crystal, symmetry, case, theory, remark, result
gas-phase silylation MoCp2Cl2 + SiH4 → Mo(SiH3)CpCl2 + CpH, -, -, transition-state theory with Eckart tunneling on PBE0-D3(BJ)//ωB97X-D3(BJ), "not checked against measurements; needs a change of spin, so may be far slower; another path, which needs no crossing of spins, may set the rate", log10 of the HPL rate coefficient (cm³ molecule⁻¹ s⁻¹) on the triplet PES at 100 °C -35.8; log10 of the HPL rate coefficient (cm³ molecule⁻¹ s⁻¹) on the triplet PES at 200 °C -30.9; log10 of the HPL rate coefficient (cm³ molecule⁻¹ s⁻¹) on the triplet PES at 300 °C -27.7; log10 of the HPL rate coefficient (cm³ molecule⁻¹ s⁻¹) on the triplet PES at 400 °C -25.4
reaction Ru(EtCp)(dmpd)(g) + 13/3 HCHO(g) → Ru(s) + 7 C2H2(g) + 13/3 CO(g) + 22/3 H2(g), -, "dmpd: 2,4-dimethylpentadienyl", RPBE//rev-vdW-DF2, "this method missed its lab check, putting depositions too far uphill", "electronic energy change of the reaction, ΔE 17.13 eV; ΔrG at 200 °C, pi = 1 bar for every gas 5.81 eV; ΔrG at 300 °C, pi = 1 bar for every gas 3.86 eV; ΔrG at 400 °C, pi = 1 bar for every gas 1.90 eV"
phosphorus-doped oxide (PSG) with 1 P per 8 Si (Si32P4O74 cell), -, "reaction Si-O + CH3OH → Si-OCH3 + H-O of one molecule with one Si-O bond, one bond chosen as representative, 1.62 Å long, coordination 4 O at the attacked Si and 2 Si at the leaving O, angle at that O 131°", transition-state theory on r2SCAN+rVV10, not checked against measurements; the glass is a bond-switching model; may be several orders of magnitude too high; no tunnelling or back reaction, "log10 of the reaction rate constant k in s⁻¹ at 25 °C, starting from the molecular precursor state beside the bond -21.5; decadic logarithm of the rate in s⁻¹, normalised per bond, with the dissolved molecules in equilibrium with 1 bar of gas at 25 °C -26.1"
gas-phase reaction Ru(C2H5)Cp(CO)2 + SiH(OSiH3)3 → RuH(C2H5)(CO)2 + Si(OSiH3)3(cyclo[CHCHCHCHCH]), -, second reactant: a molecular model of a hydride; surface modeled: silica, r2SCAN-D4//ωB97X-D3(BJ), not checked against measurements, enthalpic barrier at 298 K from infinitely separated reactants along the singlet reaction path 168.7 kJ mol⁻¹
the reaction CH3C(CH2)CH3* → CH3C(CH)CH3* + H* on Al-terminated D023-ZrAl3(110), -, -, harmonic transition-state theory on r2SCAN+rVV10//rev-vdW-DF2, the same calculation in rev-vdW-DF2 missed its lab check on barriers, lg(k_fwd/s⁻¹) at 200 °C -0.3; lg(k_fwd/s⁻¹) at 300 °C 2.0; lg(k_fwd/s⁻¹) at 400 °C 3.7; log10 of the backward rate constant in site⁻¹ s⁻¹ at 300 °C and unit coverages -0.3; common logarithm of the reaction probability per molecule striking the surface from the gas at 300 °C -8.1
"hydroxylated α-Al2O3(0001), with 15.3 bridging OH per nm²", -, "ordered monolayer of the aminosilane C10H12F5NSi (O-H* + R-SiMe2(NMe2) → O-SiMe2R* + HNMe2, R = pentafluorophenyl), 2.04 molecules per nm², 2 per cell", rev-vdW-DF2, this kind of calculation missed its lab check; such changes were mostly too negative, "work function change upon coating (vacuum level shift, no band bending) 0.97 eV"
gaseous Cr(CO)4(OH2)⁺, -, "quartet, cation of: aquatetracarbonylchromium", B2GP-PLYP-D3(BJ)//ωB97X-D3(BJ), a ground state's spin is unsure; spin-contaminated, change in electronic energy from quartet to doublet -0.29 eV; electronic energy difference (sextet minus quartet) 0.36 eV
"SnSSe (Se/Sn/S, bottom to top) atop monolayer PtSe2, AbC AcB stacking", -, "stacking notation starts at the bottom, capitals mark anions, common in-plane lattice imposed on the layers", HSE06 on r2SCAN+rVV10 geometries, not checked against measurements, calculated band gap Eg 1.09 eV
ZnSe, -, "cadmium on the zinc site (Cd_Zn), using elemental reference phases for the atomic chemical potentials", rev-vdW-DF2 with HSE06 band edges, not checked against measurements, midgap formation energy 0.41 eV; favored charge state for the Fermi level at the gap center 0.00 e
monoclinic HfO2(001) between Ti3AlC(001) electrodes, -, "Al atom (bonded to 7 Ti at 2.72 to 2.90 Å, 1 Al at 2.74 Å and 1 Hf at 3.35 Å; bonded to the added Al; in the electrode's outer plane) at Al on Ti's site (in the electrode's outer plane) in a stack", LAK ΔSCF on r2SCAN geometries, atoms' shifts narrowly missed their lab check; one small model of the interface; the stack's own moments are left out, "Al 2p XPS peak position in binding energy (EF = 0, calibrated to one measured peak) 71.75 eV"
amorphous InGaZnO_x (In/Ga/Zn molar ratio 1/1/4), -, "Zn atom (bonded to 4 O; 3.15 Å from the defect) at an O vacancy (charge 0; the missing O was bonded to 1 Ga and 2 Zn; nearest metals Ga at 1.5 Å, Zn at 1.7 Å, Zn at 2.2 Å, Zn at 3.1 Å and Zn at 3.2 Å)", r2SCAN meta-GGA, not checked against measurements; a learned potential made the glass; with the core hole its sign may differ, initial-state ΔBE(Zn 1s) vs. the Zn mean in the defect-free film 0.18 eV; initial-state Zn 1s core-level shift (CLS) from the same atom's binding energy in the pristine structure -0.01 eV
ZrSi2, Cmcm, "Ar trapped at a vacancy of Si, the lowest of the inequivalent Si sites, Ar next to 12 Si and 4 Zr, including the vacancy's formation, Ar taken from Ar gas, removed Si referred to the pure element", RPBE on rescaled r2SCAN geometries, not checked against measurements, heat of solution without zero-point correction 5.73 eV; solution energy including r2SCAN zero-point energy 5.76 eV